First-principles data

* Ba2N2O11Ti6 (Cm, monoclinic), conduction electrons: r²SCAN + spin-orbit coupling Seebeck coefficient at 300 K and a carrier concentration of 1e+18 cm⁻³ -657 uV/K, Seebeck coefficient at 300 K and a carrier concentration of 1e+19 cm⁻³ -459 uV/K, Seebeck coefficient at 300 K and a carrier concentration of 1e+20 cm⁻³ -265 uV/K, Seebeck coefficient at 300 K and a carrier concentration of 1e+21 cm⁻³ -95 uV/K